DFT-HSE06 gives HgCd4Se4Te (Imm2) a computed min. direct gap of 0.959 eV.
DFT (LDA) predicts that La2SeF2Cl2 (R-3m) (+1.2% uniaxial strain along [1-100]) has an atomic volume of 21.4 Å^3/atom.
r²SCAN+D3(BJ) predicts that CdPSeTe2 (C2/m) has a computed min. direct gap of 1.076 eV.
PET-MAD-S 1.6 (machine-learned potential) gives W3VCN (Imm2) (-1.5% biaxial strain in the (010) plane) (remark: without LO-TO splitting) a highest optical phonon frequency at Γ of 770 cm⁻¹.
Experimentally, unstrained BaGeO3 (hexagonal) has a refractive index of 1.678 (at 589 nm, least principal value). DFT-PBEsol predicts that BaGeO3 (barium germanate) (R-3) (+1% biaxial strain in the (11-20) plane, other dimensions held) has a softest optical mode frequency at q = 0 (negative if unstable) of 87.14 cm⁻¹, a one-third of the trace of the high-frequency dielectric tensor of 4.218 and a long-wavelength refractive index n_∞ averaged over polarisation directions of 2.054.
PBEsol+DMFT gives NbVC (P21/m) a computed E_gap of 0.00 eV.
In experiments on unstrained CoSi2 (Fm-3m), the plasma energy is 5.8 eV (optical). DFT-r2SCAN predicts that CaF2-type cobalt disilicide (-3% uniaxial strain along [111], other dimensions held) has a density of states N(E) averaged over approximately E_F ± 0.2 eV of 0.313 states/eV per atom, a mean magnitude of the group velocity on the Fermi surface of 7.929 10⁵ m/s, a Drude plasma energy ħω_p averaged over directions of 6.676 eV, an intraband plasma frequency ω_p (E ∥ ab) of 6.649 eV, a c-axis Drude plasma frequency of 6.731 eV and a ρ × λ (directional average) of 9.173 10⁻¹⁶ Ω m².
DD-r²SCANH gives CN (Pnnm) (+1% biaxial strain in the (010) plane, other dimensions held) a computed min. direct gap of 6.229 eV.
DFT-PBEsol predicts that In5AsSb4 (Imm2) has a B_0 of 45 GPa.
optB88-vdW predicts that InSe (indium monoselenide) (C2/m) (+1.5% biaxial strain in the (100) plane) (remark: doubtful: it relaxed to a cell whose proportions differ from the given one's by over 8%) has a strain energy E_s of 1.716 meV per atom and an average in-plane stress (tensile positive) of 0.704 GPa.
sX-LDA predicts that In3Al2Sb5 (Imm2) has a computed E_gap of 0.54 eV.
DFT (LDA) gives Au3NbSe2STe (Cm) a direction-averaged hole mass m_h (harmonic mean) of 0.414 m_0 and a ΔH_mix relative to Au3NbSe3Te (R3m) and Au3NbS3Te (R3m) of -3.999 meV per atom.